Simulation summary

r2SCAN ΔSCF predicts that Ti on Al's site in rhombohedral LaAlO3 in R-3c (charge +1, atom: Al with 6 O at 1.88 to 1.91 Å, 3.8 Å from the defect) (remark: such values missed their lab check, which had only other elements) has an Al 2p core-level shift (CLS) referenced to the ideal bulk crystal of 0.09 eV, an initial-state Al 2p binding-energy shift with respect to the pristine crystal of 0.11 eV and a ΔEB(Al 2p) due to final-state effects (vs. the pristine host) of -0.02 eV.

r2SCAN ΔSCF on HSE06 geometries predicts that an Al atom (bonded to 3 N at 1.80 to 1.82 Å; 2.4 Å from the defect's centre; 3.3 Å into the Al0.25Ga0.75N from the interface at the Ga face (0001) of Al0.25Ga0.75N) at an N vacancy (charge +3; 4.0 Å into the Al0.25Ga0.75N from the interface at the Ga face (0001) of Al0.25Ga0.75N) in a stack of Al2O3/Al0.25Ga0.75N(0001) (remark: atoms' shifts narrowly missed their lab check; one small model of the interface; the glass has partly ordered; the frozen core made Al's shifts 12% off in test molecules) has an Al 2p binding energy shift with respect to the same atom without the defect of 1.74 eV.